Simulation summary

formula, symmetry, method, remark, energy of mixing from Li2MgCoN2 and Li2CdCoN2 in the R3m structure [meV/atom]
ordered Li₂Mg₀.₅Cd₀.₅CoN₂, Pm, r²SCAN, not the ground state; doubtful: the cell and its end members may not have kept one structure, -8.009